DFT results

With DFT-r2SCAN, we obtain for a (100)-oriented surface of CaNiSiGe₂ (I4mm) (d_slab = 6.3 Å) a vacuum work function of 4.2 eV. Calculations on a (100)-oriented surface of Y₃Sn₇ (Cmmm) (d_slab = 8.7 Å) with DFT-PBEsol yield a vacuum work function of 3.9 eV. With MS-B86bl, we obtain for a (0001)-oriented surface of Ir₄Ni (R3̄m) (d_slab = 10.7 Å) a vacuum work function of 5.5 eV. With r²SCAN+D4, we obtain for a (101̄1)-oriented surface of CaMg₃ (P6₃/mmc) (d_slab = 11.8 Å) a vacuum work function of 3.5 eV. Calculations on the (0001) surface of VRh3 (P63/mmc) (12.8 Å film) with DFT (LDA) yield a vacuum work function of 5.1 eV. With HLE17, we obtain for a (110)-oriented surface of BaSrPt (F4̄3m) (d_slab = 5.3 Å) a vacuum work function of 2.5 eV. With DFT-PBEsol, we obtain for a (100)-oriented surface of NbNiAl₂ (I4̄m2) (d_slab = 3.8 Å) a vacuum work function of 4.0 eV. With HISS, we obtain for a (001)-oriented surface of NiAu₂ (C2/m) (d_slab = 20.1 Å) (remark: doubtful) a vacuum work function of 4.7 eV. With vdW-DF2, we obtain for a film with its surfaces parallel to the (112̄0) planes of SrIrNiZn (~8 Å thick, outermost Ir replaced by Ru) a vacuum work function of 3.4 eV. With DFT-r2SCAN, we obtain for a (10-10) film of Co2Ni2Cu (about 8 Å thick (on the ordered crystal's own axes), with Ir for the outermost Ni) a vacuum work function of 4.7 eV. Calculations on the (100) surface of Y2InSn2 (P4/mbm) (15.4 Å film) with DFT (LDA) yield a vacuum work function of 3.6 eV. Calculations on a (101)-oriented surface of BaCo₂Si₂ (I4/mmm) (d_slab = 11.1 Å) with v2-sregTM yield a vacuum work function of 4.1 eV. Calculations on a sheet of Ti3Se2 (I4/mmm) (1 layer) with DFT (LDA) yield a vacuum work function of 4.5 eV. Calculations on the (11-20) surface of ScPtNiGa (P-6m2) (6.2 Å film) with BEEF-vdW yield a vacuum work function of 4.3 eV. With HSE12s, we obtain for a (100)-oriented surface of AgSbSe₃ (C2/m) (d_slab = 13.6 Å) a vacuum work function of 5.5 eV. With DFT-r2SCAN, we obtain for a (001)-oriented surface of Ti₂Ta₂Nb₂C₃ (C2/m) (d_slab = 21.7 Å) a vacuum work function of 4.5 eV. Calculations on a film with its surfaces parallel to the (110) planes of Ba₂ZnIn (~14 Å thick, outermost Ba replaced by Sr) with DFT-r2SCAN yield a vacuum work function of 3.0 eV. Calculations on a two-dimensional crystal of nickel selenide (R3̄m) (3 layers thick) with DFT (LDA) yield a vacuum work function of 4.7 eV. With DFT-r2SCAN, we obtain for the (101) surface of TaRu2 (I41/amd) (7.6 Å film) a vacuum work function of 4.3 eV. With DFT-r2SCAN, we obtain for a (101)-oriented surface of Pt₂Ni₅ (I4/mmm) (d_slab = 7.9 Å) a vacuum work function of 4.6 eV. With DFT-HSE06, we obtain for a (101̄0)-oriented surface of Zr₂NbCN₂ (P3̄m1) (d_slab = 11.1 Å) a vacuum work function of 3.4 eV. With DFT-PBEsol, we obtain for a (101̄0)-oriented surface of Mg₃Pd₂Ag₃ (P6̄2m) (d_slab = 18.8 Å) a vacuum work function of 4.1 eV. Calculations on a film with its surfaces parallel to the (101̄0) planes of CoAuSn₄ (~8 Å slab cut parallel to the {211} planes of the cubic parent structure) with BEEF-vdW yield a vacuum work function of 4.5 eV. Calculations on a (110)-oriented surface of TiNiZnIn (F4̄3m) (d_slab = 4.4 Å) with DFT-r2SCAN yield a vacuum work function of 4.5 eV.